Simulation summary

Within r2SCAN on HSE06 geometries, substitutional Na on the Zn site paired with substitutional S on the O site in B4 zinc oxide (charge 0, spin 1/2, about C3v symmetry, nucleus: Zn with 4 O at 1.94 to 2.01 Å, 5.04 Å from the atom with the most spin, mean of 3 alike) (remark: this charge is never the stable one; the isotropic part lacks core polarization) is found to have a ⁶⁷Zn Fermi contact parameter a of -4.95 MHz and a b(⁶⁷Zn) (hyperfine convention A∥ = a + 2b) of 0.95 MHz.